Computed values

Within DFT-r2SCAN, α-O<sub>4</sub>Sr<sub>2</sub>V (I4/mmm) (+1.5% biaxial strain in the (001) plane) is found to have a DOS within ~0.2 eV of E<sub>F</sub> of 0.367 states/eV per atom, a spin polarisation in the vicinity of the Fermi level of 99.27 %, a maximum site-projected spin moment of 0.999 μ_B, a ΔE vs. the undeformed cell of 4.271 meV atom⁻¹ and a mean in-plane stress σ<sub>∥</sub> (positive = tensile) of 3.317 GPa. BMn<sub>2</sub> (I4/mcm) (-1.5% uniaxial strain along [100]) was studied in DFT-PBEsol, where its DOS within ~0.2 eV of E<sub>F</sub> equals 0.806 states/eV per atom, its ΔE vs. the undeformed cell equals 2.805 meV atom⁻¹ and its σ (uniaxial, tension positive) equals -6.686 GPa. Co<sub>5</sub>Cr (Amm2) was studied in mBEEF (remark: doubtful), where its DOS within ~0.2 eV of E<sub>F</sub> equals 0.877 states/eV per atom, its spin polarisation in the vicinity of the Fermi level equals -36.12 % and its maximum site-projected spin moment equals 2.140 μ_B. Cu<sub>5</sub>PdSn<sub>2</sub> (Pmm2) was studied in DFT (LDA), where its DOS within ~0.2 eV of E<sub>F</sub> equals 0.307 states/eV per atom. Within DFT-HSE06, Bi<sub>4</sub>Lu<sub>5</sub>Sb (I4/m) is found to have a DOS within ~0.2 eV of E<sub>F</sub> of 0.099 states/eV per atom. Within DFT-PBEsol, BaPd<sub>2</sub>Si (P6<sub>3</sub>/mmc) is found to have a DOS within ~0.2 eV of E<sub>F</sub> of 0.615 states/eV per atom. Within DFT-PBEsol, CoGd<sub>6</sub>Te<sub>2</sub> (P-62m) (-3% uniaxial strain along [0001]) is found to have a DOS within ~0.2 eV of E<sub>F</sub> of 1.165 states/eV per atom, a spin polarisation in the vicinity of the Fermi level of -18.78 %, a maximum site-projected spin moment of 6.928 μ_B, a ΔE vs. the undeformed cell of 6.363 meV atom⁻¹ and a σ (uniaxial, tension positive) of -2.711 GPa. Within DFT-PBEsol, ordered NiGe<sub>0.5</sub>Si<sub>0.5</sub> (Pmc2<sub>1</sub>) (remark: doubtful) is found to have a DOS within ~0.2 eV of E<sub>F</sub> of 0.255 states/eV per atom. MgSi2 (P42/mnm) was studied in DFT (LDA), where its DOS within ~0.2 eV of E<sub>F</sub> equals 0.498 states/eV per atom. AgNi<sub>2</sub>Pt<sub>2</sub>Ru<sub>3</sub> (I4mm) (on the lattice of Pt2Ni2CuRu3) was studied in HISS, where its DOS within ~0.2 eV of E<sub>F</sub> equals 0.761 states/eV per atom. Within DFT-PBEsol, AgHg<sub>4</sub> (I4/m) is found to have a DOS within ~0.2 eV of E<sub>F</sub> of 0.306 states/eV per atom. Within DFT-PBEsol, Ca<sub>3</sub>OZn (Pm-3m) (-2% biaxial strain in the (110) plane) is found to have a DOS within ~0.2 eV of E<sub>F</sub> of 0.694 states/eV per atom, a ΔE vs. the undeformed cell of 6.007 meV atom⁻¹ and a mean in-plane stress σ<sub>∥</sub> (positive = tensile) of -2.264 GPa. Within DFT-r2SCAN, Ta4RhNi (I422) (on the lattice of Ta4RhSn) is found to have a DOS within ~0.2 eV of E<sub>F</sub> of 0.916 states/eV per atom, a Hill shear modulus of 53.04 GPa, a Hill-averaged Young's modulus of 141.4 GPa, an elastic stiffness coefficient c<sub>11</sub> of 222.3 GPa, an elastic stiffness coefficient c<sub>12</sub> of 137.7 GPa and an elastic stiffness coefficient c<sub>13</sub> of 71.52 GPa. Within DFT (LDA), Ga<sub>2</sub>IrNi<sub>3</sub>Re<sub>2</sub> (P-4m2) (on the lattice of Mn2IrNi3Ga2) is found to have a DOS within ~0.2 eV of E<sub>F</sub> of 0.953 states/eV per atom. Within SG4, CoGaGeSc<sub>2</sub> (C2/m) (on the lattice of Sc2CoSiGe) is found to have a DOS within ~0.2 eV of E<sub>F</sub> of 0.687 states/eV per atom. Co<sub>2</sub>Fe<sub>2</sub>Mn<sub>3</sub> (R3m) (+1% biaxial strain in the (0001) plane) was studied in DFT-r2SCAN, where its DOS within ~0.2 eV of E<sub>F</sub> equals 1.450 states/eV per atom, its ΔE vs. the undeformed cell equals 4.388 meV atom⁻¹ and its mean in-plane stress σ<sub>∥</sub> (positive = tensile) equals 6.788 GPa. GaPt<sub>3</sub>Y<sub>4</sub> (Pmm2) was studied in r2SCAN+SOC, where its DOS within ~0.2 eV of E<sub>F</sub> equals 0.644 states/eV per atom. Within DFT-r2SCAN, HgPt<sub>6</sub>Ti (P4/mmm) is found to have a DOS within ~0.2 eV of E<sub>F</sub> of 0.725 states/eV per atom. Within DFT-HSE06, As<sub>2</sub>NbSi<sub>2</sub>Zr (P4mm) is found to have a DOS within ~0.2 eV of E<sub>F</sub> of 0.192 states/eV per atom. MgPd<sub>2</sub>Zr (P6<sub>3</sub>/mmc) was studied in DFT-HSE06, where its DOS within ~0.2 eV of E<sub>F</sub> equals 0.543 states/eV per atom, its Hill shear modulus equals 32.37 GPa, its Hill-averaged Young's modulus equals 89.49 GPa, its elastic stiffness coefficient c<sub>11</sub> equals 172.9 GPa, its elastic stiffness coefficient c<sub>12</sub> equals 99.76 GPa and its elastic stiffness coefficient c<sub>13</sub> equals 98.24 GPa. InLu<sub>2</sub>Si<sub>2</sub> (Immm) was studied in SCAN+rVV10, where its DOS within ~0.2 eV of E<sub>F</sub> equals 0.407 states/eV per atom. Cr2PdTe6 (P-31m) was studied in DFT-PBEsol, where its DOS within ~0.2 eV of E<sub>F</sub> equals 0.428 states/eV per atom, its spin polarisation in the vicinity of the Fermi level equals 35.86 %, its maximum site-projected spin moment equals 2.655 μ_B, its magnetocrystalline anisotropy K per atom (K > 0 for an easy axis) equals 0.041 meV atom⁻¹, its volumetric magnetocrystalline anisotropy K<sub>mc</sub> (positive for easy axis, negative for easy plane) equals 0.270 MJ/m³ and its orbital moment of the most magnetic element equals 0.014 μ_B. Within DFT-PBEsol, WC-type MoP (+3.6% shear strain between [11-20] and [0001]) is found to have a DOS within ~0.2 eV of E<sub>F</sub> of 0.386 states/eV per atom, an average Fermi velocity of 6.254 10⁵ m/s, a ΔE vs. the undeformed cell of 10.60 meV atom⁻¹ and a shear stress τ of 6.647 GPa. Within HSE12s, Hf4Fe3Rh (P4/mmm) is found to have a DOS within ~0.2 eV of E<sub>F</sub> of 0.449 states/eV per atom and a maximum site-projected spin moment of 2.963 μ_B.